At the r2SCAN+SOC level, ScZrRuGa(110) surface (P4mm) (9.2-Å-thick slab) shows a density of states within about 0.2 eV of the Fermi energy of 0.648 states/eV per atom.
At the GGA-PBEsol level, FeRh4Si2(10-11) surface (R-3m) (10.4-Å-thick slab) shows a density of states within about 0.2 eV of the Fermi energy of 0.628 states/eV per atom, a spin polarization near the Fermi level of -12.75 % and a max. atomic spin moment m_s of 3.072 μ_B.
At the HSE03 level, InAl5(110) surface (P4/mmm) (6.3-Å-thick slab) (remark: doubtful) shows a density of states within about 0.2 eV of the Fermi energy of 0.360 states/eV per atom.
According to r²SCAN, Ba2Pd6GaAs (R-3m) has a density of states within about 0.2 eV of the Fermi energy of 0.291 states/eV per atom.
According to HSE, a thin (101)-oriented layer of Mg4GaSn (film thickness ~11 Å, {111}-oriented with respect to the parent cubic axes, Cd in place of the outermost Mg) (remark: doubtful) has a density of states within about 0.2 eV of the Fermi energy of 0.377 states/eV per atom.
At the GGA-PBEsol level, Zr2PtGe2(100) surface (P4/mbm) (9.8-Å-thick slab) shows a density of states within about 0.2 eV of the Fermi energy of 0.660 states/eV per atom.
According to r2SCAN+SOC, the (11-20) surface of BaNiGa2 (R-3m) (10.4 Å film) (remark: doubtful) has a density of states within about 0.2 eV of the Fermi energy of 0.847 states/eV per atom.
According to HSE, the (0001) surface of Sc4RhNi2 (R-3m) (21.6 Å film) has a density of states within about 0.2 eV of the Fermi energy of 0.385 states/eV per atom.
According to MS-B86bl, titanium aluminide(001) surface (I4_1/amd) (8.7-Å-thick slab) has a density of states within about 0.2 eV of the Fermi energy of 0.784 states/eV per atom.
At the GGA-PBEsol level, Ta3Mo2Rh(010) surface (Cmmm) (20.1-Å-thick slab) shows a density of states within about 0.2 eV of the Fermi energy of 0.711 states/eV per atom.
At the r2SCAN+SOC level, Y4NbN5 (I4) shows a density of states within about 0.2 eV of the Fermi energy of 0.283 states/eV per atom.
According to r²SCAN, the (100) surface of WNi3 (I4/mmm) (7.1 Å film) has a density of states within about 0.2 eV of the Fermi energy of 0.635 states/eV per atom.